reaction Mo(CH2CHCH2)Cp(CO)2* → Mo(CH2CHCH2)(CO)2* + (Cp)* on Mo(321)
functional: harmonic transition-state theory on r2SCAN+rVV10//rev-vdW-DF2
remark: the same calculation in rev-vdW-DF2 missed its lab check on barriers
log10 of the backward rate constant in s⁻¹ (300 °C, per site at unit coverages): -6.7